Simulation summary

Q: What does DFT (PBEsol) give for TiCuIn (P6₃/mmc) (remark: without LO-TO splitting)?
A: The highest-frequency Γ mode without LO–TO splitting is 245 cm-1.

Q: What does PET-OMat-S+D3(BJ) (machine-learned potential) give for NaHgInBr6 (P312)?
A: The elastic modulus C44 is 6.41 GPa, the isotropic Poisson ratio (VRH) is 0.369, the polycrystalline longitudinal sound velocity is 2.378 km s⁻¹, the aggregate shear-wave velocity V_S is 1.083 km s⁻¹ and the Debye temperature (elastic) is 116.4 K.